## tetragonal CaPt7Sb2P2 (I4/mmm), In substituting for Sb, 1 of 4 replaced
HSE06 results
energy of substitution: 0.1 eV

## orthorhombic BaMgH4 (barium magnesium hydride) (Cmcm), Ga substituting for Mg, 1 of 8 replaced
PBEsol results
remark: doubtful: this method may have relaxed the cell to another structure than the given one
energy of substitution: 1.9 eV

## tetragonal TaPd intermetallic (P4/nmm), As substituting for Ta, 1 of 16 replaced
PBEsol results
energy of substitution: 0.3 eV

## stannite-type Cu2ZnSiTe4, Au substituting for Zn, 1 of 4 replaced
PET-OMAD-S (machine-learned potential) results
energy of substitution: 0.8 eV

## ScHfMn4 (F-43m), Re substituting for Mn, 1 in 16
PET-OMat-S (machine-learned potential) results
energy of substitution: -0.3 eV

## tetragonal Mn2CoAl3 intermetallic (P4/mmm), Sn substituting for Al (12-fold site), 1 of 12 replaced
PBEsol results
energy of substitution: 1.0 eV

## hexagonal Bi2Ge3O9 (P63/m), Sc substituting for Bi, 1 of 4 replaced
HSE06 results
energy of substitution: -5.1 eV

## orthorhombic Ti4BN2 (Cmcm), As substituting for N, 1 of 12 replaced
r2SCAN results
energy of substitution: 5.1 eV

## chalcopyrite cadmium tin arsenide (I-42d), Rh substituting for Cd, 1 of 8 replaced
PBEsol results
energy of substitution: 0.5 eV

## tetragonal digallium pentatelluride (I4/m), Pb substituting for Ga, 1 of 16 replaced
PET-OMat-S (machine-learned potential) results
energy of substitution: 0.8 eV

## hexagonal Zr3Nb2Ge3 (zirconium niobium germanide) (P63/mcm), Ga substituting for Ge, 1 of 12 replaced
HSE06 results
energy of substitution: 0.4 eV

## SrCO3 (Imm2), Si substituting for C, 1 in 8
SCAN results
remark: doubtful: it includes the strain energy of another functional's geometry
energy of substitution: -1.7 eV

## rhombohedral AgAl intermetallic (R-3m), Cd substituting for Al (next to 3 Ag and 9 Al), 1 of 16 replaced
r2SCAN results
energy of substitution: 0.6 eV

## orthorhombic ordered Ga0.8Al0.2Sb (F222), Si substituting for Sb (site 3 of 3), 1 of 15 replaced
r2SCAN+SOC results
remark: doubtful: it includes the strain energy of another functional's geometry
energy of substitution: 0.6 eV

## GeSb3Se6 (P1), In substituting for Sb (site 2 of 3), 1 in 9
vdW-DF2 results
remark: doubtful: it includes the strain energy of another functional's geometry
energy of substitution: 0.0 eV

## monoclinic AgNCO (P21/m), Re substituting for Ag, 1 of 8 replaced
rVV10 results
energy of substitution: 3.6 eV